Calculated properties

Task: estimate the scalar-relativistic PBE0 result for an isolated pair of neutral Sr and Sb atoms (lowest electronic state found, head-on collision, by centre-of-mass energy) (remark: not checked against measurements).
Answer: distance of closest approach (at 1 eV) 2.321 Å, distance of closest approach (at 3 eV) 2.136 Å, distance of closest approach (at 10 eV) 1.857 Å, distance of closest approach (at 30 eV) 1.558 Å, distance of closest approach (at 100 eV) 1.231 Å and distance of closest approach (at 300 eV) 0.948 Å

Task: estimate the r2SCAN+rVV10 result for a tetragonal P4mm KNbO3(001) ferroelectric capacitor with Au(001) electrodes under short-circuit boundary conditions (17 cation planes thick, ending in NbO2, fcc Au strained to fit the film, abrupt single-domain model) (remark: not checked against measurements; sensitive to the k-mesh; carriers spilled into the film in r2SCAN+rVV10, so barriers and fields reflect a pinned band edge, not the interface).
Answer: electric displacement field in the film's middle 20.6 μC/cm²

Q: What does LAK on r2SCAN geometries give for an O atom (bonded to 3 In and 1 Zn at 1.92 to 2.24 Å) in amorphous In-Ga-Zn oxide (In:Ga:Zn = 4:2:3) (defect-free, quenched sample 3) (remark: such values missed their lab check; a learned potential made the glass)?
A: The quadrupole coupling C_Q of ¹⁷O is 2.62 MHz.

Task: estimate the r2SCAN result for a Zn atom (bonded to 4 O; to 5 O without the defect; 2.23 Å from the defect) at an O vacancy holding one H (charge +1; as H on metal; the missing O was bonded to 2 In, 1 Ga and 1 Zn; nearest metals Ga at 1.8 Å, Zn at 2.2 Å, In at 2.6 Å, In at 2.8 Å and Ga at 3.3 Å) in amorphous InGaZnO4 quenched at 270 K/ps (remark: not checked against measurements; a learned potential made the glass; without the cell's charged background, about 0.2 eV higher per unit of positive charge; with the core hole its sign may differ).
Answer: initial-state Zn 1s binding-energy shift (relative to its element's mean in the defect-free film) 0.40 eV and initial-state Zn 1s binding-energy shift (relative to the same atom without the defect) 0.06 eV

Q: What does r2SCAN give for a Zn atom (bonded to 5 O; to 4 O without the defect; 2.98 Å from the defect) at an O vacancy holding one H (charge +1; as H on metal; the missing O was bonded to 3 In and 1 Zn; nearest metals Zn at 1.6 Å, In at 2.1 Å, In at 2.6 Å, Zn at 3.0 Å and In at 3.0 Å) in amorphous oxide with a metal composition of In:Ga:Zn = 5:1:3 (remark: such values missed their lab check; a learned potential made the glass)?
A: The quadrupole coupling C_Q of ⁶⁷Zn is 16.4 MHz and the field-gradient asymmetry η is 0.34.

Q: What does r2SCAN give for Sr-doped polar orthorhombic Hf0.75Zr0.25O2 (Pca2₁) with Sr on 6.25% of cation sites and charge-compensating vacancies on 3.12% of O sites (stress-free, one quasi-random Hf23Zr7Sr2O62 cell, single domain, axis 1 the long one and 3 along the polarization as counted from fluorite) (remark: not checked against measurements)?
A: The elastic constant C44 is 88 GPa, the elastic constant C55 is 75 GPa and the elastic constant C66 is 105 GPa.

Q: What does PBEsol give for a (110) superlattice of perovskite SrTiO3 and BaZrO3 (3 and 1 cation planes in turn, stress-free, space group Pmc21, pseudocubic axes a ≤ b, single domain at 0 K and fixed strain) (remark: the same calculation in r2SCAN+rVV10 missed its lab check; the cell is polar, so this may be a frozen ferroelectric's response; its symmetry isn't settled; omits the quantum motion that keeps real SrTiO3 non-polar)?
A: The lowest principal static permittivity is 34.8, the middle principal static permittivity is 101 and the highest principal static permittivity is 280.

Task: estimate the RPBE ΔSCF on r2SCAN+rVV10 geometries result for an N atom (bonded to H, N and C, and to W of the surface) of intact adsorbed 1,2,4-triazole on bare W(110) slab (coverage 0.88 per nm²) (remark: not checked against measurements).
Answer: core-level N 1s binding-energy shift (relative to N bonded to H, C and N in gaseous triazole, after adding the adsorbate-free surface's work function) -2.30 eV

Task: estimate the PBEsol result for interstitial O in a stack of amorphous HfO2 between TaN(001) electrodes (2.1 Å from the electrode's outer plane at interface 1, 8.0×10¹³ per cm²) (remark: one site in one model).
Answer: number of Bader electrons that the electrode gains from the defect -0.56 and Bader charge of the O atom -1.29 e

Q: What does r2SCAN + Landauer transport give for the Σ7 (111) twist grain boundary in fcc Ir (remark: this method missed its lab check)?
A: The specific resistance is 0.490 fΩ m², the mean electron reflection probability is 48.1 % and the Landauer conductance per area is 0.9817 ×10¹⁵ S/m².

Task: estimate the ωB97M-V//ωB97X-D3(BJ) result for gaseous Ru(CO)3(py) (name: tricarbonyl(pyridine)ruthenium).
Answer: change in the cation's energy on relaxing from the neutral's geometry -1.03 eV and change in the anion's energy on relaxing from the neutral's geometry -0.26 eV

Task: estimate the HSE06 ΔSCF on r2SCAN geometries result for an O atom (of a hydroxyl; neighbours Zn at 2.02 Å (which has 5 O), Zn at 2.08 Å (4 O), In at 2.41 Å (3 O); H at 0.976 Å; 0.98 Å from the defect) at interstitial H (charge -1; as a hydroxyl; nearest metals Zn at 2.4 Å, Zn at 2.4 Å, In at 2.6 Å, Zn at 2.7 Å and Zn at 2.7 Å) in amorphous oxide with a metal composition of In:Ga:Zn = 1:3:6 (remark: a learned potential made the glass; metals trap two of the electrons, and in HSE06 such forms are almost never as stable as charge +1; without the cell's charged background, about 0.2 eV higher per unit of positive charge).
Answer: core-level O 1s binding-energy shift (relative to its element's mean in the defect-free film) 1.21 eV

Task: estimate the PBE0-D3(BJ)/SMD//B3LYP-D4 result for the aqueous cleavage of the Si-O bond of Si-OH at a corner of the cube Si8O12, whose other corners bear H (a cluster model of SiO2) by HF with H3O⁺ (3 further explicit waters, etchant at 1 mol/L, its parts already together, an alternative to the lowest path found, associative path) (remark: this method missed its lab check).
Answer: Gibbs energy barrier at 25 °C (largest rise from the reactants or any minimum reached first) 88.1 kJ/mol

Q: What does RPBE//r2SCAN+rVV10 give for the reaction Si2H6(g) → Si2H5* + H* (dissociative adsorption; Si2H5 goes to the Ge atom and H to the Si atom) at neighbouring atoms of two dimers in one row (bare Si and bare Ge) on unpassivated, adsorbate-free Si(001) surface, 2×1 (2.36 nm² cell) (remark: not checked against measurements)?
A: The adsorption energy before reaction (negative if bound) is 0.16 eV.

Q: What does r2SCAN give for an O vacancy near the interface of SiO2 on Si0.5Ge0.5(001) strained to Si (4.5 Å into the amorphous SiO2 from interface 2, at a site bonded to 2 Si) (remark: one site in one model; not converged with the cell's size; the same calculation in HSE06 missed its lab check)?
A: The effective correlation energy U (charge +1) is -1.84 eV.

Task: estimate the r2SCAN-D4//ωB97X-D3(BJ) result for the gas-phase dissociative ionization e⁻ + HfF4(SMe2) → HfF4 + Me2S⁺ + 2 e⁻ (remark: not checked against measurements).
Answer: thermochemical threshold energy at 0 K 9.16 eV